DFT results

When GaAl$_{2}$P$_{3}$ (010) (space group Cc) (film 5.8 angstroms in thickness) is calculated with GGA-PBE, the surface energy γ is 0.87 J m⁻². We ran rev-vdW-DF2 on a neutral S vacancy defect in WHfS$_{2}$Te$_{2}$ (space group P$\bar{6}$m2) (24-atom host supercell, chemical potentials taken from the elemental phases) and found that its E$_{f}$ is 2.53 eV. When a (110)-oriented film of BeSnP$_{2}$ (thickness: approx. 10 Å, indexing: ordered cell, substitution: As for outermost P) is calculated with LDA, the IP is 4.99 eV. When AuYS$_{2}$ (11$\bar{2}$0) (space group P3m1) (film 8.8 angstroms in thickness) is calculated with PET-OMAD-S (machine-learned potential) (remark: doubtful: the cells may differ in a second way, such as a distortion that only some of them made, so their differences needn't come from the stated change), the surface energy γ is 0.24 J m⁻². We ran LDA on substitutional Bi on the Ge site in Ge$_{3}$N$_{4}$ (space group I$\bar{4}$3d) (8.33% Bi doping) and found that its calculated maximum gap around the Fermi energy is 0.214 eV and its calculated energy gap between occupied and unoccupied states is 0.000 eV. We ran PBE+D3(BJ) on a freestanding sheet of HfSSe (space group P3m1) (number of layers: 3) and found that its average distance from each atom to its closest neighbor is 2.585 Å, its height difference Δz between the highest and lowest atoms is 14.94 Å and its average interlayer spacing is 5.944 Å. We ran GGA-PBEsol on Pb$_{2}$SnSeTe$_{2}$ (space group Cm) and found that its formation energy from the elements is -0.38 eV per atom. When ordered Ta$_{0.5}$Nb$_{0.5}$As$_{0.5}$P$_{0.5}$ (space group Imm2) is calculated with GGA-PBEsol, the density of electronic states g(E) within roughly 0.2 eV on either side of the Fermi level is 0.174 states/eV per atom and the average Fermi velocity is 3.417 10⁵ m/s.